First-principles data

## dimerized Si(100)-(2×1) with one terminal Si-F bond per dimer atom, etch step (*O)2(*SiF)SiF + HF(g) → (*O)(*SiF)SiF2 + *OH (HF breaking the Si-O back bond; O inserted in two of its back bonds), 1.18 nm² slab model
HSE06-D3(BJ)//r2SCAN+rVV10 results
remark: its k-points omit Γ, so the gap may be too wide
calculated HOMO–LUMO gap of the thin slab before the step, including surface states: 2.03 eV
highest occupied orbital energy of the initial slab on the absolute vacuum scale: -7.16 eV
pre-reaction lowest unoccupied energy level of the slab with respect to vacuum: -5.14 eV
calculated band gap of the thin slab with adsorbed products, including surface states: 2.07 eV

## α-cristobalite SiO2(101) with 4.9 single silanols per nm², reaction O-H* + SiH3(NSi2H6) → O-SiH2(NSi2H6)* + H2 (first ligand exchange), 1.63 nm² cell
r2SCAN+rVV10 results
calculated HOMO–LUMO gap of the thin slab before reaction (including surface states): 6.71 eV
calculated E_gap (thin slab, incl. surface states, TS): 5.10 eV
calculated gap between the highest occupied and lowest unoccupied levels of the reacted thin slab (surface states included, any gaseous product removed): 5.56 eV

## amorphous Si3N4 slab bearing 4.3 NH2 and 4.3 NH per square nanometer of surface, etch step (*N)2(*NH)Si(NH2) + HF(g) → (*N)2(*NH)SiF + NH3(g) (HF replacing NH2), initial coordination shell of the reacting Si: 4 N at 1.71, 1.71, 1.81 and 1.85 Å, scissile bond 1.71 Å, supercell area 1.16 nm²
r2SCAN+rVV10 results
remark: one patch of a glass that a learned potential made; one site of one small amorphous model; the surface is metastable, as it has a lower form
calculated HOMO–LUMO gap of the thin slab before the step, including surface states: 3.74 eV